{"compound": "Cu2MgGeTe4", "space_group": "I-42m, tetragonal", "system": "at p = 2 GPa", "method": "HISS", "cell volume per atom [Å³/atom]": 27.4}
{"compound": "HgCd2S2Te", "space_group": "Imm2, orthorhombic", "method": "PET-OMat-S+D3(BJ) (machine-learned potential)", "cell volume per atom [Å³/atom]": 28.3}